Simulation summary

When a neutral Ga vacancy (site 4 of 5) in In2Ga5AlP8 (P3m1) (48-atom cell) is calculated with DFT-r2SCAN, the average outward displacement of the defect's nearest neighbors is -0.060 Å and the maximum atomic displacement in the host lattice is 0.107 Å. We ran DFT-r2SCAN on a neutral P vacancy (3-fold site) in Ca3Cu2Zn2P4 (P-3m1) (33-atom cell) and found that its average outward displacement of the defect's nearest neighbors is 0.029 Å and its maximum atomic displacement in the host lattice is 0.049 Å. We ran DFT-PBEsol on a neutral Co monovacancy (next to 8 Ga) in tetragonal Co-Zn-Ga compound Co4ZnGa3 (P4/mmm, tetragonal) (periodic cell with 32 atoms) and found that its average outward displacement of the defect's nearest neighbors is -0.054 Å and its maximum atomic displacement in the host lattice is 0.058 Å. We ran DFT-r2SCAN on a neutral O monovacancy (site 3 of 4) in tetragonal Ba2Ti5O9 (barium titanium oxide) (P4/mmm, tetragonal) (periodic cell with 32 atoms) and found that its average outward displacement of the defect's nearest neighbors is 0.176 Å and its maximum atomic displacement in the host lattice is 0.188 Å. We ran DFT-PBEsol on a neutral Gd-on-Mn antisite in GdV4Mn3O12 (Im-3) (40-atom cell) and found that its average outward displacement of the defect's nearest neighbors is 0.213 Å and its maximum atomic displacement in the host lattice is 0.219 Å. When neutral antisite Mo on the Al sublattice (next to 8 Al, 2 Nb and 2 Ti) in tetragonal Ti-Nb-Mo-Al compound TiNbMo2Al12 (I4/mmm, tetragonal) (periodic cell with 32 atoms) is calculated with DFT-r2SCAN, the average outward displacement of the defect's nearest neighbors is -0.009 Å and the maximum atomic displacement in the host lattice is 0.035 Å. We ran DFT-r2SCAN on neutral antisite Hg on the As sublattice in tetragonal HgSnAs2 (mercury tin arsenide) (I-42d, tetragonal) (periodic cell with 32 atoms) and found that its average outward displacement of the defect's nearest neighbors is 0.184 Å and its maximum atomic displacement in the host lattice is 0.441 Å. We ran DFT-r2SCAN on neutral antisite Ti on the Zr sublattice in tetragonal ordered Zr0.5Ti0.5N (I41/amd, tetragonal) (periodic cell with 32 atoms) and found that its average outward displacement of the defect's nearest neighbors is -0.051 Å and its maximum atomic displacement in the host lattice is 0.060 Å. We ran DFT-r2SCAN on a neutral Al monovacancy (site 3 of 3) in monoclinic In4Al3Sb7 (indium aluminum antimonide) (Cm, monoclinic) (periodic cell with 42 atoms) and found that its average outward displacement of the defect's nearest neighbors is -0.505 Å and its maximum atomic displacement in the host lattice is 2.131 Å. When a neutral Pd monovacancy in tetragonal Rh2PdSb (rhodium palladium antimonide) (I4/mmm, tetragonal) (periodic cell with 32 atoms) is calculated with DFT-r2SCAN, the average outward displacement of the defect's nearest neighbors is -0.047 Å and the maximum atomic displacement in the host lattice is 0.051 Å. We ran DFT-r2SCAN on a neutral N monovacancy in cubic Mn3AuN (manganese gold nitride) (Pm-3m, cubic) (periodic cell with 35 atoms) (remark: not the ground state) and found that its average outward displacement of the defect's nearest neighbors is -0.017 Å and its maximum atomic displacement in the host lattice is 0.030 Å. We ran DFT-r2SCAN on a neutral Sn monovacancy in tetragonal Pd-Cu-Sn compound Pd2CuSn (P4/mmm, tetragonal) (periodic cell with 32 atoms) and found that its average outward displacement of the defect's nearest neighbors is -0.049 Å and its maximum atomic displacement in the host lattice is 0.096 Å. When a neutral Zr monovacancy in tetragonal Hf-Zr-Ag compound HfZrAg (P4/nmm, tetragonal) (periodic cell with 24 atoms) is calculated with DFT-r2SCAN, the average outward displacement of the defect's nearest neighbors is -0.020 Å and the maximum atomic displacement in the host lattice is 0.099 Å. We ran DFT-r2SCAN on a neutral Zn vacancy in Zr3IrRhAuZn3 (P3) (27-atom cell) and found that its average outward displacement of the defect's nearest neighbors is -0.031 Å and its maximum atomic displacement in the host lattice is 0.199 Å. We ran DFT-r2SCAN on neutral antisite P on the As sublattice in tetragonal Cs2Sr2PAs (P4mm, tetragonal) (periodic cell with 24 atoms) and found that its average outward displacement of the defect's nearest neighbors is -0.029 Å and its maximum atomic displacement in the host lattice is 0.092 Å. We ran DFT-r2SCAN on a neutral Mo-on-Hf antisite in HfTiMoCu (P4mm) (32-atom cell) (remark: doubtful: a label or description may not fit the structure that was computed) and found that its average outward displacement of the defect's nearest neighbors is -0.051 Å.